DFT results

According to r2SCAN+rVV10, the band of the Si-O stretch of OH bonded to Si (one mode per cell) at the reacting site after the step O-H* + Hf(OEt)4 → O-Hf(OEt)3* + EtOH on α-cristobalite SiO2(101) surface with 4.9 single silanol groups per nm² (slab model with a cell area of 1.6 nm²) (remark: the product may have lower forms) has a mean length of the stretching bonds of 1.612 Å and a Cartesian force constant between the bond's two atoms (along the bond) of 28.4 eV/Å².